First-principles data

When TiNbCAs (P63mc) is calculated with DFT (PBEsol), the E_form is -0.9 eV per atom.

When TaTi2W3 (P4/mmm) is calculated with HSE06 hybrid DFT, the E_form is 0.1 eV per atom.